| formula | symmetry | case | theory | remark | result |
|---|---|---|---|---|---|
| Sb₄SSeTe₄ | R3m | neutral native Se interstitial, 40-atom supercell | r²SCAN+D4 | - | calculated gap between filled and empty levels 0.000 eV |
| iron(II) selenate | Pmn2₁ | N at the O position (site 1 of 3), dopant: N, 12.5% | HISS | not the ground state | calculated gap between filled and empty levels 3.221 eV; net spin moment of the cell 9 μB; largest spin moment on one atom 4.042 μB |
| tantalum tetratelluride | C2/c | Cd at the Ta position, sublattice concentration 1/6 | PBEsol | - | calculated gap between filled and empty levels 0.000 eV |
| chalcopyrite CdSnAs2 | I-42d | Mo substituting for Cd, 1 in 8 | HSE03 | - | calculated gap between filled and empty levels 0.033 eV |
| CuSiO3 | Pmma | - | HSE06+D3(BJ) | not the ground state | calculated gap between filled and empty levels 3.826 eV; largest spin moment on one atom 0.777 μB |
| CdZnSeTe | Pmn21 | In substituting for Zn, 1 in 8 | LDA | - | calculated gap between filled and empty levels 0.000 eV |
| BaAu₂GeTe₄ | I222 | Sn at the Ge position, sublattice concentration 1/4 | HSE06 | - | calculated gap between filled and empty levels 0.478 eV |
| In8P7Sb | R3m | neutral In vacancy (site 1 of 8), 48-atom cell | CAM-B3LYP | doubtful | calculated gap between filled and empty levels 0.000 eV; net spin moment of the cell 1 μB |